Computed values

- diffusion of the Al self-interstitial along the Σ11 (113)[1-10] symmetric tilt grain boundary in L12 Al3Sc: r2SCAN meta-GGA (remark: not checked against measurements) segregation energy from the same defect in bulk Al3Sc (negative if bound) -1.59 eV
- wurtzite GaN in which Ca replaces 6.25% of the cations and 2.08% of the N sites are left vacant for charge compensation, zero stress, single Ga45Ca3N47 SQS, homogeneous polarization switching via the nonpolar h-BN-like phase: DFT (PBEsol) (remark: not checked against measurements) switching barrier 382.1 meV per formula unit, energy of the reversed state relative to the start, with the dopants left in place 1.2 meV per formula unit, spontaneous polarization (half the charge switched along c) 125.7 μC/cm²
- unsupported (101) nanosheet comprising 3 cationic layers of t-HfO2 (P42/nmc), orientation given for a 3.6 × 3.6 × 5.2 Å bulk cell, each surface carrying 4 adsorbed H2O per 45 Å²: one-shot HSE06 on r²SCAN+rVV10 orbitals and geometries (remark: not checked against measurements; it may have no barrier to the lower form; sensitive to the arrangement of H; only metastable) change in ionisation energy from the bare film (from the bulk band edge, mean of both faces) -1.96 eV
- Si in P63/mmc, slip by 1/3[-12-10] on (10-10), between atomic planes 2.21 Å apart: PBEsol on r²SCAN geometries (remark: not checked against measurements) unstable stacking fault energy (relaxed only along the normal) 1496 mJ/m²